{"formula": "beta-Si3N4", "case": "native nitrogen interstitial, total magnetization (μB): 0 for q = -1, 1 for q = -2, metastable minimum for q = -1", "xc": "r2SCAN meta-GGA", "remark": "one charge is never the lowest (negative U)", "mass-weighted atomic displacement between the relaxed -1 and -2 charge states [amu^½ Å]": 2.13, "max. atomic displacement, -1/-2 [Å]": 0.31}
{"formula": "amorphous Ga-Zn-O with Ga:Zn = 5:1", "case": "O atom (bonded to 2 Ga and 1 Zn; to 3 Ga without the defect; 3.89 Å from the defect) at interstitial H (charge +1; as a hydroxyl; nearest metals Ga at 2.5 Å, Ga at 2.5 Å, Zn at 2.5 Å, Zn at 2.5 Å and Ga at 2.6 Å)", "xc": "HSE06 on r2SCAN geometries", "remark": "such values missed their lab check; a learned potential made the glass; includes a lasting rearrangement of the glass; the sign means little, as η is near 1", "NQCC C_Q for ¹⁷O [MHz]": -5.10}
{"formula": "reaction MoOF4(g) + 5/2 SiH(CH3)3(g) → Mo(s) + 2 SiF(CH3)3(g) + 1/2 SiF4(g) + CO(g) + 5/2 H2(g) + 1/2 CH4(g)", "xc": "ωB97M(2) with measured sublimation enthalpies", "remark": "the same calculation in ωB97M-V missed its lab check", "heat of reaction at 298 K (ΔH) [eV]": -3.45}
{"formula": "hydroxylated m-ZrO2(-111) surface (4.5 bridging OH/nm²)", "case": "reaction O-H* + MoCl5 → O-MoCl4* + HCl, surface cell area 1.33 nm²", "xc": "optB88-vdW//r2SCAN+rVV10", "remark": "r2SCAN+rVV10 missed its lab check on barriers; a lower path may exist", "transition-state energy relative to the separated reactants [eV]": -1.88}
{"formula": "InGaZnO4 in the amorphous state", "case": "O atom (neighbours Ga at 1.88 Å (which has 5 O), Zn at 1.96 Å (4 O), In at 2.18 Å (5 O); 2.68 Å from the defect) at interstitial H (charge -1; as H on metal; nearest metals In at 1.9 Å, In at 1.9 Å, Ga at 2.8 Å, Ga at 2.8 Å and Zn at 3.2 Å)", "xc": "LAK ΔSCF on r2SCAN geometries", "remark": "not checked against measurements; a learned potential made the glass; usually not the lowest form at this charge; includes a lasting rearrangement of the glass; without the cell's charged background, about 0.2 eV higher per unit of positive charge", "O 1s core-level shift (CLS) from the mean O binding energy in the pristine film [eV]": -0.89}
{"formula": "interstitial O near the interface of amorphous Al2O3 on amorphous InGaZn4O7", "case": "7.0 Å into the amorphous InGaZn4O7 from interface 2, bonded to 1 In + 3 Zn at charge +2, bonded to 1 Ga + 2 In + 1 Zn at charge -2", "xc": "HISS", "remark": "one site in one model; a metastable level in HSE06; the defect moves or rebonds away from this site; not converged with the cell's size; the same calculation in HSE06 missed its lab check", "ε(-1/-2) − E_VBM, a-InGaZn4O7 [eV]": 1.47}
{"formula": "SiO2/Si0.75Ge0.25(001) interface with the Si0.75Ge0.25 strained to Si", "case": "Si dangling bond (backed by two Si and one Ge, a model of the Pb1 centre) with added OH near the interface, in the Si0.75Ge0.25, 1.0 Å away from interface 1", "xc": "r2SCAN meta-GGA", "remark": "one site in one model; the site was built around H, so may be tight; a lower structure may be missing; not checked against measurements", "OH-radical binding energy (bound if >0), q = 0 before and after binding [eV]": 4.31, "binding energy (positive if bound) relative to a free OH radical (Fermi level at the VBM of Si0.75Ge0.25) [eV]": 4.31, "binding energy (positive if bound) relative to a free OH radical (Fermi level at mid-gap of Si0.75Ge0.25) [eV]": 4.31, "binding energy (positive if bound) relative to a free OH radical (Fermi level at the CBM of Si0.75Ge0.25) [eV]": 4.30}
{"formula": "an adlayer of atomic Al on Al/Sc-terminated Al3Sc(111)", "case": "1.16 nm² cell", "xc": "rev-vdW-DF2", "remark": "not checked against measurements; at best metastable in rev-vdW-DF2; lies above a mixture of thinner and denser layers in rev-vdW-DF2", "adlayer formation energy per adsorbate at 15.5/nm², with bulk Al as the reference state [eV]": 0.00}
{"formula": "4H-SiC (space group P6₃mc) with 0.781% of the C atoms replaced by Sn (3.8×10²⁰ cm⁻³)", "case": "neutral impurity under periodic boundary conditions, hexagonal-layer site surrounded by 4 Si, site-symmetry group 3m, cell held at the undoped r2SCAN lattice, without spin-orbit coupling", "xc": "LAK on r2SCAN geometries", "remark": "not checked against measurements; another form is close in energy, and other methods may prefer it", "host-band free-carrier density normalised to the dopant density": 0.00}
{"formula": "corundum (Al2O3)", "case": "substitutional silver on the aluminum site, q = -2, Ag relaxed off-site, no electron–phonon scattering, defect density 1e20 cm⁻³, isotropic average", "xc": "r2SCAN + T-matrix and Boltzmann transport", "remark": "this method missed its lab check on dopants that give free carriers; the defect's scattering is probably a little low; may not be converged in the phonon mesh", "suppression of the phonon thermal conductivity at 300 K [%]": 34, "increase in thermal resistivity at 300 K [m K/kW]": 13}
{"formula": "aqueous [In(H2O)6]³⁺", "case": "octahedral, singlet", "xc": "ωB97M-V/SMD//B3LYP-D4 with no outer waters", "Wiberg bond index for In–O(aqua)": 0.33}
{"formula": "a vacancy of Ge in free-standing monolayer GeSe (puckered)", "xc": "dielectric-dependent range-separated hybrid r2SCAN", "remark": "one charge is never the lowest in HSE06 (negative U); a charge is only barely stable; such values missed their lab check", "acceptor level (0/−1) above Ev [eV]": 1.43, "acceptor level (0/−1) below Ec [eV]": 1.22, "ε(0/-1) vs. vacuum [eV]": -4.08}
{"formula": "amorphous In-Ga-Zn oxide (In:Ga:Zn = 2:2:1)", "case": "O atom (bonded to 1 In, 2 Ga and 1 Zn; 3.88 Å from the defect) at interstitial H (charge -1; as H on metal; nearest metals In at 1.8 Å, In at 1.9 Å, Ga at 2.7 Å, Ga at 3.2 Å and In at 3.4 Å)", "xc": "LAK on r2SCAN geometries", "remark": "such values missed their lab check; a learned potential made the glass; usually not the lowest form at this charge", "NQCC C_Q for ¹⁷O [MHz]": -3.19}
{"formula": "the first intermediate in the aqueous cleavage of the Si-O bond of Si(NH2)2(OH)-OSiH3 (a cluster model of silicon oxynitride) by water (helped by H3PO4)", "case": "3 further explicit waters, etchant at 1 mol/L, associative path; at this point: adduct", "xc": "ωB97M-V/SMD//B3LYP-D4", "Si-O Wiberg bond order (bond to the leaving group)": 0.67, "partial charge on the central Si from IAO population analysis [e]": 1.80, "net atomic charge of the leaving O from IAO population analysis [e]": -1.02}
{"formula": "solid Y2(C5H4Me)4(OiPr)2", "case": "molecular crystal, space group P21/c, 2 formula units per primitive cell", "xc": "rev-vdW-DF2", "mean bond length ⟨d(Y–O)⟩ [Å]": 2.239, "mean bond length ⟨d(Y–C)⟩ [Å]": 2.675, "mean bridged Y-Y distance [Å]": 3.526, "minimum intermolecular C–H distance [Å]": 2.56, "shortest intermolecular H···H distance [Å]": 2.14, "shortest intermolecular C···C distance [Å]": 3.53}
{"formula": "Ru(0001) (clean surface)", "case": "reaction C3H8ClSi* + H2O → SiMe3Cl + OH* at a full inhibitor layer of chlorotrimethylsilane (bound by SiMe3Cl → SiC3H8Cl* + ½ H2; 1.9 per nm²), surface cell area 1.57 nm²", "xc": "rev-vdW-DF2//r2SCAN+rVV10", "remark": "r2SCAN+rVV10 missed its lab check on layers' densities and losses; some of the layer's molecules broke further as it was packed; the reference surface relaxed to a lower form; the surface rearranged as it relaxed", "ΔE, separated reactants → adsorbed products [eV]": -0.12, "overall reaction energy, separated reactants to separated products [eV]": 0.10, "ΔEr for non-interacting reactants going to non-interacting products, with the surface annealed [eV]": -0.13, "product desorption energy [eV]": 0.22}
{"formula": "La-doped polar orthorhombic HfO2 (Pca2₁) with La on 12.5% of cation sites and charge-compensating vacancies on 3.12% of O sites", "case": "(111)-oriented film, ε = 0% (biaxial), one Hf28La4O62 special quasirandom structure, monodomain, x1 along the long cell axis, x3 along P referenced to fluorite", "xc": "r2SCAN+rVV10", "remark": "not checked against measurements", "elastic modulus C44 [GPa]": 76, "elastic modulus C55 [GPa]": 65, "elastic modulus C66 [GPa]": 88}
{"formula": "Si(100)-(2×1) surface with one NH2 and one H per dimer and all NH2 groups aligned on one side of the row", "case": "inhibitor layer of butanethiol (bound by BuSH + NH2* → C4H9S* + NH3), surface cell area 1.18 nm²", "xc": "HSE06-D3(BJ)//r2SCAN+rVV10", "remark": "r2SCAN+rVV10 missed its lab check on layers' densities and losses; this layer may not form", "saturation coverage, until sites run out or further molecules gain over 0.5 eV less than the first [molecules per nm²]": 3.4}
{"formula": "reaction Ir(C2H4)2(acac)* + O* → Ir(C2H4)2* + CH3C(O)2CHC(CH3)O* on Ir(211)", "case": "acac: acetylacetonate", "xc": "harmonic transition-state theory on rev-vdW-DF2", "remark": "this method missed its lab check on barriers; only an estimate, as no saddle converged", "common logarithm of the rate constant of the forward reaction in s⁻¹ per site, at 200 °C and unit coverages": -7.8, "common logarithm of the rate constant of the forward reaction in s⁻¹ per site, at 300 °C and unit coverages": -4.1, "common logarithm of the rate constant of the forward reaction in s⁻¹ per site, at 400 °C and unit coverages": -1.4, "log10 kb (s⁻¹ per site, unit coverages) at 300 °C": -13.5}
{"formula": "bare CoSi2(111), ending in a Si-Co-Si trilayer", "case": "C atom (bonded to 2 H, N and C; one of 4 alike) of intact adsorbed SiH2(NEt2)2, coverage 0.91 per nm²", "xc": "r2SCAN ΔSCF on r2SCAN+rVV10 geometries", "remark": "its lab check passed, but had no case like this; partly dissociated, with a bond stretched by over 18%; at best metastable, as a reacted form is lower", "C 1s binding energy (referenced to the Fermi level, calibrated to one measured line) [eV]": 285.35}
{"formula": "decomposition of adsorbed CH2CHCHCCHCH to adsorbed CHCHCCHCH and adsorbed CH2 on the Cu(111) surface", "xc": "r2SCAN+rVV10//rev-vdW-DF2", "remark": "not checked against measurements", "reaction energy with each species adsorbed separately [eV]": 1.21}
{"formula": "GaSb (gallium antimonide)", "case": "titanium in an interstitial position", "xc": "r2SCAN+rVV10 with HSE06 band edges", "remark": "an unsure finite-size correction; a lower state may be missing; spin-orbit coupling matters here, and is left out; less sure for a partly filled d or f shell; a charge may not be stable", "double donor level (+2/+1) above Ev [eV]": 0.11, "double donor level (+2/+1) below Ec [eV]": 0.77}
{"formula": "α-cristobalite SiO2(101) with 4.9 single silanols per nm²", "case": "band of the Si-O stretch of O bonded to Mo and Si (one mode per cell) at the reacting site after the step O-H* + Mo(NtBu)2(NMe2)2 → O-Mo(NtBu)2(NMe2)* + HNMe2, 1.6 nm² cell", "xc": "r2SCAN+rVV10", "remark": "not checked against measurements; the product may have lower forms", "infrared intensity per cell for polarization perpendicular to the surface [km/mol]": 360}
{"formula": "V_N in the a-Ta2O5/TiN(001) stack (two TiN(001) electrodes, O excess of 5.2 nm⁻²)", "case": "depth in electrode 4.3 Å (from interface 1), coordination 6 Ti, sheet density 8.6×10¹³ cm⁻²", "xc": "HSE06 hybrid DFT", "remark": "one site in one model; not checked against measurements", "formation energy with EF at the electrode Fermi level, relative to N2 molecules [eV]": 2.80}
{"formula": "gas-phase dissociation Al(dmae)⁺ → Al + dmae⁺ (rearranged)", "case": "dmae: 2-dimethylaminoethoxo", "xc": "ωB97M-V//ωB97X-D3(BJ)", "remark": "not checked against measurements", "ΔE_diss(0 K) [eV]": 3.29}
{"formula": "amorphous Si46N32C26H28 (SiCN:H, [H] = 21 at.%)", "case": "one CO molecule, most stable location in one simulation box, center-to-nearest-atom distance in undisturbed glass: 2.65 Å, shortest contact: C···H 2.53 Å", "xc": "r2SCAN on r2SCAN+rVV10 geometries", "remark": "not checked against measurements; the glass is a bond-switching model; for the intact gas, which may also react with the glass", "solution energy E_sol (gas-phase reference, negative = bound) [eV]": -0.05}
{"formula": "reaction Ga(CH3)3(g) + SiHCl3(g) → Ga(SiCl3)(CH3)2(g) + CH4(g)", "xc": "transition-state theory with Eckart tunneling on r2SCAN-D4//ωB97X-D3(BJ)", "remark": "not checked against measurements", "log10 k_HPL at 100 °C (k in cm³/molecule/s)": -28.8, "log10 k_HPL at 200 °C (k in cm³/molecule/s)": -25.9, "log10 k_HPL at 300 °C (k in cm³/molecule/s)": -23.9, "log10 k_HPL at 400 °C (k in cm³/molecule/s)": -22.5}
{"formula": "gaseous ReO2H", "case": "name: hydridodioxorhenium", "xc": "PBE0-D3(BJ)//ωB97X-D3(BJ)", "remark": "the singlet is spin-contaminated, so the true gap may differ much; a ground state's spin is unsure", "relative electronic energy of the singlet (triplet = 0) [eV]": 0.17}
{"formula": "the gas-phase ion-pair formation e⁻ + ZnMe(NEtMe) → Zn(NEtMe)⁺ + CH3⁻ + e⁻", "xc": "PBE0-D3(BJ)//ωB97X-D3(BJ)", "remark": "not checked against measurements", "0 K thermochemical limit for the reaction [eV]": 10.28}
{"formula": "L12 Al3Zr(111) with one adsorbed O atom per cell", "case": "116 Å² surface cell", "xc": "r2SCAN + Boltzmann transport", "remark": "this method missed its lab check on pure metals; a wider cell would probably scatter more", "fraction of drift momentum lost in surface scattering, 1 - p (0 if specular)": 0.531, "Δρ·d per surface, thick-film limit [μΩ cm nm]": 9.33, "non-specular (diffuse) scattering cross section per defect [Å²]": 4.6, "ρt (defective) − ρt (clean), scaled to an areal defect density of 1 nm⁻² [μΩ cm nm]": 0.80}
{"formula": "amorphous In-Ga-Zn oxide (In:Ga:Zn = 1:4:1)", "case": "O atom (bonded to 4 Ga; 2.81 Å from the defect) at an O vacancy holding two H (charge 0; as two H on metals; the missing O was bonded to 3 Ga; nearest metals Ga at 1.8 Å, Ga at 2.0 Å, Ga at 2.4 Å, Ga at 2.8 Å and Zn at 3.2 Å)", "xc": "r2SCAN meta-GGA", "remark": "not checked against measurements; a learned potential made the glass; with the core hole its sign may differ", "O 1s BE shift (initial state only) vs. mean O BE of the defect-free film [eV]": 0.41, "defect-induced initial-state shift in the O 1s binding energy of the same atom [eV]": 0.01}
{"formula": "adsorbate-free Co(0001) surface", "case": "ordered monolayer of the alcohol C8H18O (R-OH → RO* + ½ H2, R = octyl), Γ = 5.44 molecules nm⁻², 2/cell", "xc": "r2SCAN+rVV10 on rev-vdW-DF2 geometries", "remark": "this kind of calculation missed its lab check; such changes were mostly too negative", "change in work function after coating (Δφ) [eV]": -2.15}